With r2SCAN+rVV10, we obtain for a surface Hf atom (bonded to 6 O, and to O of the adsorbate; 1.6 Å below the adsorbate-free surface's top heavy atom) beside reacted H2O (split into OH (on Hf) and H (on N)) on aminated m-HfO$_{2}$(001) surface with bridging NH$_{2}$ and bridging OH coverages of 3.8 and 3.8 nm⁻², respectively (coverage = 0.95/nm2) (remark: the surface is metastable, as it has a lower form; other products may be lower) a length of the shortest hafnium–oxygen bond of 2.04 Å, a longest Hf-O bond distance of 2.27 Å and a Hf–O(ads) bond length of 2.21 Å.